Simulation summary

Formula & Symmetry & Theory & Result \\
\hline
CsSrUCl6 & #163 & hybrid DFT (HSE06) & theoretical band gap 3.30 eV \\
La12Ni5Sn & #71 & DFT (r2SCAN) & nearest neighbours (Ni–Ni) 2.66 Å; nearest neighbours (La–Ni) 2.77 Å; nearest neighbours (La–Sn) 3.56 Å \\
Nb2PtGa & #47 & DFT (r2SCAN) & resistivity times mean free path along worst axis 18.1 ×10⁻¹⁶ Ω m² \\
Zr6CO & #155 & DFT (r2SCAN) & plasma frequency 1.64 eV; rms Fermi velocity 1.44 ×10⁵ m/s; resistivity times mean free path 30.8 ×10⁻¹⁶ Ω m²; lowest plasma frequency 1.53 eV; highest plasma frequency 1.69 eV; resistivity times mean free path along best axis 28.4 ×10⁻¹⁶ Ω m² \\
Co7Sn8 & #10 & DFT (r2SCAN) & nearest neighbours (Co–Sn) 2.50 Å; nearest neighbours (Co–Co) 2.51 Å \\
Ba3Y4O9 & #155 & DFT (r2SCAN) & elastic constant (C11) 191 GPa; elastic constant (C12) 85.6 GPa; elastic constant (C13) 56.7 GPa; elastic constant (C33) 211 GPa; elastic constant (C44) 38.8 GPa; elastic constant (C14) -3.3 GPa \\
Sc2Pd4ZnSn & #166 & DFT (r2SCAN) & elastic constant (C11) 211 GPa; elastic constant (C12) 106 GPa; elastic constant (C13) 93.7 GPa; elastic constant (C33) 217 GPa; elastic constant (C44) 31.1 GPa; elastic constant (C14) -21.1 GPa \\
TiFe4Ga & #216 & DFT (r2SCAN) & site moments (Ti) -1.17 μB; site moments (Fe) 2.30 μB; site moments (Ga) -0.10 μB \\